r2SCAN gives CaAuAgSiGe (space group C2221) a Si–neighbour distance averaged over the 5 closest atoms of 2.509 angstrom.